We ran PBEsol+DMFT on Hg3Mn3Se4Te2 (P3m1) (remark: not the ground state) and found that its largest lasting moment of a d shell in the paramagnet is 4.831 μB and its largest instantaneous moment of a d shell is 4.849 μB. When MgZr3Pt2AuAl2 (Amm2) is calculated with DFT-r2SCAN, the density of states within about 0.2 eV of the Fermi level is 0.349 states/eV per atom. When CrSn4 (Im-3m) is calculated with AM05, the lowest optical phonon at the zone centre (negative if imaginary) is -28.09 cm⁻¹. When InMnSn (I4mm) is calculated with DFT-r2SCAN, the net moment is 1.28 μB per atom. We ran DFT (LDA) on S2Se2SnTi (P1) (remark: doubtful) and found that its density of states within about 0.4 eV of the Fermi level is 0.322 states/eV per atom. We ran DFT (LDA) on Nb2Ru (P-3m1) (pressure: 2 GPa) and found that its density of states within about 0.2 eV of the Fermi level is 0.495 states/eV per atom. We ran DFT-PBEsol on VWCu2 (Cmmm) (on the lattice of VWIr2) and found that its electron-phonon coupling constant λ is 0.794 and its electrons' mean free path at 300 K is 2.711 nm. We ran DFT-PBEsol on ordered In0.2Al0.8P0.4Sb0.6 (R3m) and found that its shear modulus (Hill average) is 28.85 GPa, its Young's modulus (Hill average) is 74.28 GPa, its elastic constant C11 is 97.85 GPa, its elastic constant C12 is 38.86 GPa, its elastic constant C13 is 33.24 GPa and its elastic constant C33 is 119.0 GPa. When RbHS (rubidium hydrosulfide) (Cmcm) (+1% equibiaxial strain in (001)) is calculated with r2SCAN+D3(BJ), the energy relative to the unstrained cell is 0.361 meV/atom and the mean in-plane stress, positive in tension is 0.226 GPa. When CaMgAuAl (Cmc21) is calculated with r2SCAN-L, the density of states within about 0.2 eV of the Fermi level is 0.428 states/eV per atom. When KSnH (Ama2) (-3% biaxial strain in the (001) plane, other dimensions held) is calculated with DFT-HSE06, the calculated smallest direct gap is 0.864 eV, the energy relative to the unstrained cell is 7.664 meV/atom and the mean in-plane stress, positive in tension is -1.568 GPa. We ran SevenNet-l3i5+D3(BJ) (machine-learned potential) on Ag2O3 (Fdd2) (+3% uniaxial strain along [001], other dimensions held) and found that its lowest optical phonon at the zone centre (negative if imaginary) is 91.37 cm⁻¹. When Cd6PdPtSr2 (Amm2) is calculated with DFT-HSE06 (remark: doubtful), the density of states within about 0.2 eV of the Fermi level is 0.441 states/eV per atom. When In2Pd (I4/mcm) (+0.8% equibiaxial strain in (100)) is calculated with DFT-r2SCAN, the lowest optical phonon at the zone centre (negative if imaginary) is 71.87 cm⁻¹. We ran r2SCAN+rVV10 on Al5GaTe6 (Cm) (remark: doubtful: it includes the strain energy of another functional's geometry) and found that its energy of mixing from GaTe and AlTe in the C2/m structure is -3.118 meV/atom. When BiCsF6K2 (R3) is calculated with DFT-PBEsol, the energy of formation is -2.65 eV per atom. We ran r2SCAN+D3(BJ) on SrAl2SnO6 (R-3) and found that its volume is 13.2 Å³ per atom. We ran TASK on CaFe2S4 (I4/m) and found that its largest spin moment on one atom is 3.671 μB. When IrTi7 (Pm-3) is calculated with DFT-HSE06 (remark: doubtful: it includes the strain energy of another functional's geometry), the energy of formation is -0.14 eV per atom. We ran PET-MAD-S 1.6 (machine-learned potential) on Se2TeZn3 (Imm2) and found that its shear modulus (Hill average) is 27.70 GPa, its Young's modulus (Hill average) is 71.11 GPa, its Poisson's ratio (Hill average) is 0.283, its longitudinal speed of sound in a polycrystal is 4.109 km/s, its transverse speed of sound in a polycrystal is 2.259 km/s and its elastic Debye temperature is 257.9 K. When MgZn2Al3 (P2/m) is calculated with DFT-r2SCAN, the density of states within about 0.4 eV of the Fermi level is 0.319 states/eV per atom. We ran DFT-r2SCAN on PtSi3Ti4 (Cmmm) and found that its density is 6.748 g/cm³, its mean distance to the nearest neighbour is 2.678 Å, its lattice constant a is 7.609 Å, its lattice constant b is 7.611 Å, its lattice constant c is 4.001 Å and its mean distance from the Pt site to its 12 nearest neighbours is 2.745 Å. We ran DFT-r2SCAN on IrRh (P4/mmm) and found that its resistivity from phonons at 300 K (in the basal plane) is 5.365 μΩ cm, its resistivity from phonons at 300 K (along c) is 5.443 μΩ cm, its electron-phonon coupling constant λ is 0.436 and its electrons' mean free path at 300 K is 7.297 nm. When AuPdTi6 (Pm-3) is calculated with EAM (force field), the longitudinal speed of sound in a polycrystal is 4.420 km/s, the transverse speed of sound in a polycrystal is 1.600 km/s and the elastic Debye temperature is 206.5 K.